DFT results

CsPbBr2Cl (P4/mmm) / PBEsol (remark: doubtful: the cell and its end members may not have kept one structure) / excess enthalpy over a mechanical mixture of Pm-3m CsPbCl₃ and Pm-3m CsPbBr₃: 1.134 meV per atom